First-principles data

| crystal | space group | case | functional | valence band maximum below the vacuum level [eV] |
|---|---|---|---|---|
| (11-20) trigonal MgCdSe2 surface | P3m1, No. 156 | 8.5 Å slab | GGA-PBEsol | 6.0 |
| (001) monoclinic GeSiO4 surface | P21, No. 4 | 21.4 Å slab | HSE06@PBE | 9.5 |
| CdHgZn3S5 | R3m | (11-20) surface, 7.8 Å film | HSE | 6.6 |
| (010) monoclinic B4N3P surface | Cm, No. 8 | 5.4 Å slab | HSE06@PBE | 6.4 |